Computed values

| Crystal | Theory | Remark | Conduction band offset ΔEc (positive if lower in the substrate) [eV] |
|---|---|---|---|
| CaO2(001)/La2SiO5(100) heterointerface | r2SCAN+rVV10 with HSE06 band edges | this method missed its lab check | -0.81 |
| Rb2Se(110)/Bi2S3(100) heterointerface | r2SCAN+rVV10 with HSE06 band edges | - | 1.96 |
| Sc2O2S(0001)/PbS(100) heterointerface | r2SCAN+rVV10 with HSE06 band edges | this method missed its lab check | 1.58 |
| hexagonal CdS(10-10)/PbSe(100) heterointerface | r2SCAN+rVV10 with HSE06 band edges | this method missed its lab check | 0.45 |
| I4mm Pb2ZrTiO6(110) [perovskite (100)] on I-42d ZnSnAs2(100) | r2SCAN+rVV10 with HSE06 band edges | this method missed its lab check | 0.57 |
| PbTe(111)/Zr2N2S(0001) heterointerface | r2SCAN+rVV10 with HSE06 band edges | this method missed its lab check | -0.03 |
| Bi2O2Se(112)/InVO4(010) heterointerface | r2SCAN+rVV10 with HSE06 band edges | - | -1.53 |
| PbI2(0001) [4H polytype]/ScF3(110) heterointerface | r2SCAN+rVV10 with HSE06 band edges | this method missed its lab check | -0.36 |
| Bi2O2Se(103)/GeSb2Te4(0001) heterointerface | r2SCAN+rVV10 with HSE06 band edges | this method missed its lab check | -0.07 |
| SrCaGe(101)/orthorhombic BiVO4(001) heterointerface | r2SCAN+rVV10 with HSE06 band edges | this method missed its lab check | 0.41 |
| PbSe(111)/Mg4Nb2O9(0001) heterointerface | r2SCAN+rVV10 with HSE06 band edges | this method missed its lab check | -1.43 |
| Rb2PbCl6(111)/GeSb2Te4(0001) heterointerface | r2SCAN+rVV10 with HSE06 band edges | this method missed its lab check | -0.21 |
| R-3m CaCN2(01-12) on Fm-3m PbTe(110) | r2SCAN+rVV10 with HSE06 band edges | this method missed its lab check | 3.39 |
| PbF2(111)/SrCuAs(0001) heterointerface | r2SCAN+rVV10 with HSE06 band edges | this method missed its lab check | 0.40 |
| Bi2SiO5(100)/In2S3(001) heterointerface | r2SCAN+rVV10 with HSE06 band edges | this method missed its lab check | 0.80 |
| CeO2(111)/CrGeTe3(0001) heterointerface | r2SCAN+rVV10 with HSE06 band edges | this method missed its lab check | 1.26 |